{"compound": "Zr2Ti2BiSb", "space_group": "I4mm", "method": "PBEsol", "formation energy from the elements [eV/atom]": -0.53}
{"compound": "Ba2MgAu", "space_group": "P3m1", "method": "MACE-MPA-0 (machine-learned potential)", "GH [GPa]": 6.45, "polycrystalline Young's modulus (Hill) [GPa]": 16.44, "single-crystal elastic constant C11 [GPa]": 22.69, "single-crystal elastic constant C12 [GPa]": 9.29, "single-crystal elastic constant C13 [GPa]": 6.79, "single-crystal elastic constant C33 [GPa]": 19.09}
{"compound": "Sr2AlO3H", "space_group": "I4mm", "method": "PBEsol", "remark": "without LO-TO splitting", "ω_max(Γ) [cm-1]": 926}
{"compound": "PbHgS2", "space_group": "Pmc21", "system": "on the lattice of CdHgS2", "method": "HSE03", "calculated smallest valence-to-conduction band gap at the same k-point [eV]": 1.338}
{"compound": "Fr2CuAgO4", "space_group": "Amm2", "method": "DD-r2SCANH", "calculated band-gap energy [eV]": 4.05}
{"compound": "Hf2SnPtS8", "space_group": "P3m1", "method": "optB86b-vdW", "calculated smallest valence-to-conduction band gap at the same k-point [eV]": 1.387}
{"compound": "YPt3P", "space_group": "P4mm", "system": "-2% biaxial strain in the (001) plane", "method": "HSE06", "volume per atom [A^3/atom]": 16.8}
{"compound": "LuAlTa2O8", "space_group": "P2/m", "method": "PBEsol", "remark": "doubtful", "CBM effective mass [m_0]": 0.88}